DFT results

Formula & Space group & Case & Functional & Interatomic distance d_Be–N from the defect Be, averaged over 2 adjacent N atoms [Å] & Interatomic distance d_Si–N from the defect Si, averaged over 4 adjacent N atoms [Å] \\
\hline
wurtzite AlN & P63mc & Be on Al's site next to Si on Al's site, charge +1, Cs symmetry & HSE06 at r2SCAN's lattice & 1.699 & 1.776 \\